Crystal & Symmetry & Theory & Result & measured \\
\hline
Cd$_{4}$SeTe$_{2}$S & Pm & PBEsol & shear modulus (Hill average) 13.95 GPa; Young's modulus (Hill average) 38.09 GPa; highest zone-centre vibration of the computed cell 252.4 cm⁻¹; energy of mixing from Cd4SeTe3 and Cd4SeS3 in the Amm2 structure 24.63 meV/atom; Poisson's ratio (Hill average) 0.365; longitudinal speed of sound in a polycrystal 3.426 km/s & - \\
Sn2Si4CGe5 & R3 & PET-OMat-S (machine-learned potential) & shear modulus (Hill average) 41.16 GPa; Young's modulus (Hill average) 102.8 GPa; elastic constant C11 119.9 GPa; elastic constant C12 40.37 GPa; elastic constant C13 36.64 GPa; elastic constant C33 148.8 GPa & - \\
Sr4BiSbO & Cmcm & MACE-MPA-0 (machine-learned potential) & shear modulus (Hill average) 25.87 GPa; Young's modulus (Hill average) 63.91 GPa; highest zone-centre vibration of the computed cell 344.1 cm⁻¹; energy of mixing from Sr4Bi2O and Sr4Sb2O in the I4/mmm structure 4.522 meV/atom; Poisson's ratio (Hill average) 0.235; longitudinal speed of sound in a polycrystal 3.774 km/s & - \\
wurtzite indium arsenide & P6$_{3}$mc & r2SCAN & shear modulus (Hill average) 28.18 GPa; Young's modulus (Hill average) 72.66 GPa; elastic constant C11 98.79 GPa; elastic constant C12 42.18 GPa; elastic constant C13 30.10 GPa; elastic constant C33 114.5 GPa & InAs (F-43m): shear modulus = 28 GPa, Young's modulus = 74 GPa \\
Ta$_{2}$Ti$_{3}$WMo$_{10}$ & Pmmm & EAM (force field) & shear modulus (Hill average) 100.4 GPa; Young's modulus (Hill average) 262.3 GPa; highest zone-centre vibration of the computed cell 301.1 cm⁻¹; energy of mixing from TaW2Mo5 and TaTi2Mo5 in the P42/mmc structure 6.537 meV/atom; Poisson's ratio (Hill average) 0.306; longitudinal speed of sound in a polycrystal 5.831 km/s & - \\
TiTa2Nb2C4 & Cm & PET-OMat-S (machine-learned potential) & shear modulus (Hill average) 146.6 GPa; Young's modulus (Hill average) 365.3 GPa; highest zone-centre vibration of the computed cell 718.0 cm⁻¹; energy of mixing from TiNb4C4 and TiTa4C4 in the I4/m structure -1.358 meV/atom; Poisson's ratio (Hill average) 0.246; longitudinal speed of sound in a polycrystal 6.718 km/s & - \\
Cd$_{2}$Hg$_{2}$S$_{3}$Se & Pm & Stillinger-Weber (force field) & shear modulus (Hill average) 30.01 GPa; Young's modulus (Hill average) 77.33 GPa; Poisson's ratio (Hill average) 0.288; longitudinal speed of sound in a polycrystal 3.947 km/s; transverse speed of sound in a polycrystal 2.153 km/s; elastic Debye temperature 242.3 K & - \\
VHf3NbC5 & Imm2 & PET-MAD-S 1.6 (machine-learned potential) & shear modulus (Hill average) 166.2 GPa; Young's modulus (Hill average) 406.6 GPa; Poisson's ratio (Hill average) 0.224; longitudinal speed of sound in a polycrystal 6.611 km/s; transverse speed of sound in a polycrystal 3.945 km/s; elastic Debye temperature 576.0 K & - \\